Calculated properties

formula	system	theory	remark	result
Zn$_2$SnO$_4$ (P$_{4122}$) doped with F on 1.56% of the O sites (7.7×10²⁰ cm⁻³)	neutral periodic dopants (3 Zn, 1 Sn neighbours), undoped r2SCAN lattice, 1 site symmetry, no spin-orbit	LAK on r2SCAN geometries	not checked against measurements; another form is close in energy, and other methods may prefer it	shift of the valence band edge on doping (aligned at the host's cores) -0.018 eV; spectral weight kept by the valence band edge 95 %; share of the valence band edge on F 0.0 %; shift of the conduction band edge on doping (aligned at the host's cores) -0.067 eV; spectral weight kept by the conduction band edge 99 %; share of the conduction band edge on F 0.4 %
germanium-doped InSb (F-43m) with a dopant concentration of 2.3×10²⁰ atoms/cm³ (1.56% of the indium replaced)	regular array of uncharged dopant atoms, r2SCAN+rVV10-optimized cell of the undoped host, spin-orbit effects omitted	r²SCAN	not checked against measurements; its carriers are neither clearly free nor bound	shift of the valence band edge on doping (aligned at the host's cores) -0.015 eV; spectral weight kept by the valence band edge 99 %; share of the valence band edge on Ge 0.1 %
sulfur-doped SiGe (F-43m) with a dopant concentration of 3.7×10²⁰ atoms/cm³ (1.56% of the germanium replaced)	ordered alloy, periodic dopants (q = 0, site sym. -43m), undoped r2SCAN cell, w/o SOC	LAK on r2SCAN geometries	not checked against measurements; another form is close in energy, and other methods may prefer it; its carriers are neither clearly free nor bound	shift of the valence band edge on doping (aligned at the host's cores) -0.045 eV; spectral weight kept by the valence band edge 98 %; share of the valence band edge on S 0.6 %
yttrium-doped InSb (F-43m) with a dopant concentration of 4.5×10²⁰ atoms/cm³ (3.12% of the indium replaced)	regular array of uncharged dopant atoms, r2SCAN+rVV10-optimized cell of the undoped host, spin-orbit effects omitted	r²SCAN	not checked against measurements	shift of the valence band edge on doping (aligned at the host's cores) -0.066 eV; spectral weight kept by the valence band edge 96 %; share of the valence band edge on Y 2.4 %; shift of the conduction band edge on doping (aligned at the host's cores) 0.078 eV; spectral weight kept by the conduction band edge 91 %; share of the conduction band edge on Y 0.3 %
calcium-doped GaAs (F-43m) with a dopant concentration of 3.4×10²⁰ atoms/cm³ (1.56% of the gallium replaced)	neutral dopants in a periodic supercell, undoped r2SCAN lattice parameters, without SOC	TASK on r2SCAN geometries	not checked against measurements	shift of the valence band edge on doping (aligned at the host's cores) 0.046 eV; spectral weight kept by the valence band edge 90 %; share of the valence band edge on Ca 1.9 %; shift of the conduction band edge on doping (aligned at the host's cores) 0.023 eV; spectral weight kept by the conduction band edge 95 %; share of the conduction band edge on Ca 0.0 %
In-site-doped In$_2$O$_3$ (Ia-3) with [Bi]/([Bi] + [In]) = 3.12% (9.5×10²⁰ cm⁻³)	neutral dopant in a periodic supercell, site coordinated by 6 O, undoped r2SCAN lattice parameters, site symmetry -3, without SOC	HSE06 on r2SCAN geometries	not checked against measurements; another form is close in energy, and other methods may prefer it	shift of the valence band edge on doping (aligned at the host's cores) -0.028 eV; spectral weight kept by the valence band edge 98 %; share of the valence band edge on Bi 0.2 %
heavily oxygen-doped AlP (F-43m, 1.5×10²¹ dopant atoms/cm³ on 6.25% of the phosphorus sites)	periodically repeated neutral impurity with 3m point symmetry, at the pure host's r2SCAN lattice constants, SOC not included	LAK on r2SCAN geometries	not checked against measurements	shift of the valence band edge on doping (aligned at the host's cores) -0.040 eV; spectral weight kept by the valence band edge 83 %; share of the valence band edge on O 1.0 %; spin splitting of the valence band edge (minority minus majority) 0.020 eV; shift of the conduction band edge on doping (aligned at the host's cores) 0.033 eV; spectral weight kept by the conduction band edge 81 %
InSb (F-43m) with S on 3.12% of the Sb sites (4.5×10²⁰ cm⁻³)	periodic array of neutral dopants, at the undoped r2SCAN+rVV10 lattice, no spin-orbit coupling	LAK on r2SCAN geometries	not checked against measurements	shift of the valence band edge on doping (aligned at the host's cores) -0.069 eV; spectral weight kept by the valence band edge 95 %; share of the valence band edge on S 0.8 %; shift of the conduction band edge on doping (aligned at the host's cores) -0.231 eV; spectral weight kept by the conduction band edge 83 %; share of the conduction band edge on S 2.3 %
arsenic-doped ZnTe (F-43m) with a dopant concentration of 2.8×10²⁰ atoms/cm³ (1.56% of the tellurium replaced)	regular array of uncharged dopant atoms, r2SCAN+rVV10-optimized cell of the undoped host, spin-orbit effects omitted	r²SCAN	not checked against measurements	shift of the valence band edge on doping (aligned at the host's cores) 0.048 eV; spectral weight kept by the valence band edge 95 %; share of the valence band edge on As 3.1 %; shift of the conduction band edge on doping (aligned at the host's cores) 0.009 eV; spectral weight kept by the conduction band edge 100 %; share of the conduction band edge on As 0.8 %
zinc-doped InSb (F-43m) with a dopant concentration of 9.0×10²⁰ atoms/cm³ (6.25% of the indium replaced)	regular array of uncharged dopant atoms, r2SCAN+rVV10-optimized cell of the undoped host, spin-orbit effects omitted	LAK on r2SCAN geometries	not checked against measurements	shift of the valence band edge on doping (aligned at the host's cores) 0.087 eV; spectral weight kept by the valence band edge 99 %; share of the valence band edge on Zn 1.6 %; shift of the conduction band edge on doping (aligned at the host's cores) 0.074 eV; spectral weight kept by the conduction band edge 100 %; share of the conduction band edge on Zn 2.4 %
3C-SiC (F-43m) with O on 3.12% of the Si sites (1.5×10²¹ cm⁻³)	periodic array of neutral dopants, at the undoped r2SCAN lattice, site symmetry mm2, no spin-orbit coupling	LAK on r2SCAN geometries	not checked against measurements	shift of the valence band edge on doping (aligned at the host's cores) 0.012 eV; spectral weight kept by the valence band edge 87 %; share of the valence band edge on O 4.9 %; spin splitting of the valence band edge (minority minus majority) 0.042 eV; shift of the conduction band edge on doping (aligned at the host's cores) 0.188 eV; spectral weight kept by the conduction band edge 91 %
substitutionally Cl-doped w-CdS (P6₃mc), Cl_S at 2.78% site fraction of the S sublattice, 5.5×10²⁰ cm⁻³	regular array of uncharged dopant atoms, r2SCAN+rVV10-optimized cell of the undoped host, spin-orbit effects omitted	r²SCAN	not checked against measurements	shift of the valence band edge on doping (aligned at the host's cores) -0.030 eV; spectral weight kept by the valence band edge 94 %; share of the valence band edge on Cl 0.2 %; shift of the conduction band edge on doping (aligned at the host's cores) -0.064 eV; spectral weight kept by the conduction band edge 99 %; share of the conduction band edge on Cl 0.9 %
InP (F-43m) with F on 3.12% of the P sites (6.1×10²⁰ cm⁻³)	periodic array of neutral dopants, at the undoped r2SCAN+rVV10 lattice, site symmetry mm2, no spin-orbit coupling	TASK on r2SCAN geometries	not checked against measurements; another form is close in energy, and other methods may prefer it	shift of the valence band edge on doping (aligned at the host's cores) -0.058 eV; spectral weight kept by the valence band edge 88 %; share of the valence band edge on F 0.3 %; shift of the conduction band edge on doping (aligned at the host's cores) 0.108 eV; spectral weight kept by the conduction band edge 84 %; share of the conduction band edge on F 0.1 %
ZnO (P63mc) with Ta on 6.25% of the Zn sites (2.6×10²¹ cm⁻³)	periodic array of neutral dopants, at the undoped r2SCAN lattice, site symmetry 1, no spin-orbit coupling	HSE06 on r2SCAN geometries	not checked against measurements; the host is distorted throughout the cell; another form is close in energy, and other methods may prefer it; its carriers are neither clearly free nor bound	shift of the valence band edge on doping (aligned at the host's cores) -0.053 eV; spectral weight kept by the valence band edge 52 %; share of the valence band edge on Ta 0.1 %
carbon-doped AlAs (F-43m) with a dopant concentration of 6.8×10²⁰ atoms/cm³ (3.12% of the arsenic replaced)	neutral dopants in a periodic supercell, undoped r2SCAN lattice parameters, without SOC	r²SCAN	not checked against measurements	shift of the valence band edge on doping (aligned at the host's cores) 0.063 eV; spectral weight kept by the valence band edge 98 %; share of the valence band edge on C 1.6 %; shift of the conduction band edge on doping (aligned at the host's cores) 0.032 eV; spectral weight kept by the conduction band edge 97 %; share of the conduction band edge on C 1.3 %
aluminum-doped GaAs (F-43m) with a dopant concentration of 6.9×10²⁰ atoms/cm³ (3.12% of the gallium replaced)	neutral dopants in a periodic supercell, undoped r2SCAN lattice parameters, without SOC	r²SCAN	not checked against measurements	shift of the valence band edge on doping (aligned at the host's cores) -0.015 eV; spectral weight kept by the valence band edge 100 %; share of the valence band edge on Al 0.4 %; shift of the conduction band edge on doping (aligned at the host's cores) 0.029 eV; spectral weight kept by the conduction band edge 98 %; share of the conduction band edge on Al 0.5 %
ZnO:S (P6₃mc) with [S] = 5.9×10²⁰ cm⁻³ (1.39% of O sites)	neutral dopants in a periodic supercell, undoped r2SCAN lattice parameters, without SOC	TASK on r2SCAN geometries	not checked against measurements	shift of the valence band edge on doping (aligned at the host's cores) 0.026 eV; spectral weight kept by the valence band edge 97 %; share of the valence band edge on S 2.7 %; shift of the conduction band edge on doping (aligned at the host's cores) 0.049 eV; spectral weight kept by the conduction band edge 99 %; share of the conduction band edge on S 0.7 %
heavily beryllium-doped BAs (F-43m, 2.3×10²¹ dopant atoms/cm³ on 6.25% of the boron sites)	neutral dopants in a periodic supercell, undoped r2SCAN lattice parameters, without SOC	LAK on r2SCAN geometries	not checked against measurements	shift of the valence band edge on doping (aligned at the host's cores) 0.238 eV; spectral weight kept by the valence band edge 95 %; share of the valence band edge on Be 4.2 %; shift of the conduction band edge on doping (aligned at the host's cores) 0.159 eV; spectral weight kept by the conduction band edge 98 %; share of the conduction band edge on Be 1.7 %
2H-MoTe$_2$ (space group P63/mmc) with S replacing 2.08% of the Te atoms (5.4×10²⁰ cm⁻³)	periodically doped bulk layered solid, neutral dopants, cell held at the pristine r2SCAN+rVV10 size and shape, no spin-orbit interaction	TASK on r2SCAN+rVV10 geometries	not checked against measurements	shift of the valence band edge on doping (aligned at the host's cores) 0.021 eV; spectral weight kept by the valence band edge 98 %; share of the valence band edge on S 1.0 %; shift of the conduction band edge on doping (aligned at the host's cores) 0.001 eV; spectral weight kept by the conduction band edge 66 %; share of the conduction band edge on S 0.3 %
thallium-doped 4H-SiC (P6_3mc) containing 3.0×10²¹ cm⁻³ of substitutional Tl_C (6.25% of that sublattice)	periodic supercell, dopant charge state q = 0, h site next to 4 Si, undoped r2SCAN cell parameters, site point group 3m, SOC not included	r²SCAN	not checked against measurements; the structure may be peculiar to so small a cell; another form is close in energy, and other methods may prefer it	shift of the valence band edge on doping (aligned at the host's cores) -0.309 eV; spectral weight kept by the valence band edge 71 %; share of the valence band edge on Tl 0.3 %
In$_2$O$_3$ (Ia-3) doped on O sites at an atomic ratio Se/(Se + O) = 4.17% (1.9×10²¹ cm⁻³)	neutral dopants in a periodic supercell, undoped r2SCAN lattice parameters, without SOC	TASK on r2SCAN geometries	not checked against measurements	shift of the valence band edge on doping (aligned at the host's cores) -0.044 eV; spectral weight kept by the valence band edge 84 %; share of the valence band edge on Se 0.6 %; shift of the conduction band edge on doping (aligned at the host's cores) 0.151 eV; spectral weight kept by the conduction band edge 94 %; share of the conduction band edge on Se 2.7 %